{"formula": "ScSe2", "sg": "C2/m", "case": "(001) surface, 10.4 Å film", "xc": "HSE06", "surface energy [J/m²]": 0.30}
{"formula": "Ta3Ni4(100) slab", "sg": "I4/mmm, #139", "case": "4.7 Å thin film", "xc": "HSE06", "calculated band gap Eg [eV]": 0.00}
{"formula": "ZrVTe4", "sg": "P2/m, #10", "case": "ultrathin sheet, number of layers: 1", "xc": "r2SCAN+D3(BJ)", "net magnetization [Bohr magnetons per atom]": 0.26}
{"formula": "Be12W", "sg": "I4/mmm, #139", "case": "Be(W)^{0} defect, supercell of 52 atoms", "xc": "r2SCAN", "density of states within about 0.4 eV of the Fermi energy [states/eV per atom]": 0.136}
{"formula": "Nb2AlW12", "sg": "I4/m, #87", "xc": "SevenNet-l3i5 (machine-learned potential)", "Debye temperature from elastic constants [K]": 286.1}
{"formula": "HfZrV4", "sg": "F-43m, #216", "case": "Va(Hf)^{0} defect, supercell of 24 atoms", "xc": "PBEsol", "density of states within about 0.4 eV of the Fermi energy [states/eV per atom]": 1.430}
{"formula": "Y2IrNi", "sg": "P21/m, #11", "xc": "r2SCAN+rVV10", "density of states within about 0.2 eV of the Fermi energy [states/eV per atom]": 0.545}
{"formula": "ZrSHBr", "sg": "R3m", "xc": "rVV10", "remark": "without LO-TO splitting", "ω_max(Γ) [cm^-1]": 1210}
{"formula": "CoFe2Se4(010) slab", "sg": "C2/m, #12", "case": "8.7 Å thin film", "xc": "BEEF-vdW", "remark": "doubtful: it includes the strain energy of another functional's geometry", "surface energy [J/m²]": 0.54}
{"formula": "Fe4Co3NiB4", "sg": "Amm2", "case": "neutral Co vacancy (next to 4 B, 4 Co, 4 Fe and 3 Ni), 36-atom cell", "xc": "HSE06", "remark": "doubtful: the cells may be in different spin or electronic states, so their differences needn't come from the stated change", "density of states within about 0.4 eV of the Fermi energy [states/eV per atom]": 0.268, "spin polarisation near the Fermi level [%]": -10.92, "net magnetic moment of the simulation cell (spin only) [μ_B]": 45.66, "largest local spin magnetic moment μ_spin [μ_B]": 2.975}
{"formula": "HfRhAs", "sg": "Pnma, #62", "xc": "MGGAC", "calculated band gap Eg [eV]": 0.00}
{"formula": "Y2ScIn3Se6(010) slab", "sg": "C2/m, #12", "case": "12.0 Å thin film", "xc": "HSE06", "⟨dNN⟩ [Å]": 2.846, "height difference between the highest and lowest nuclei in the film [Å]": 10.15, "minimum interatomic distance [Å]": 2.698}